* W0.233Mo0.767C (space group P-6m2), random alloy: r2SCAN average volume per atom 10.4 Å3/atom
* AuY (space group #63), (110)-oriented surface, top layer Au, then Y: r2SCAN work function Φ 3.82 eV
* Sr2Ge3O8 (space group #12), (31-1)-oriented surface, top layer O, then O and Ge: r2SCAN scalar surface stress ½ Tr f (positive if tensile) 0.7 N/m
* Al2GeSe (space group I-42d), Al vacancy, in the growth that favours it most: r²SCAN with HSE06 band edges charge-state +1 formation energy (EF at the VB maximum) 1.58 eV, charge-state 0 formation energy (EF at the VB maximum) 2.23 eV, charge-state -1 formation energy (EF at the VB maximum) 2.97 eV, charge-state -2 formation energy (EF at the VB maximum) 4.46 eV, charge-state -3 formation energy (EF at the VB maximum) 6.34 eV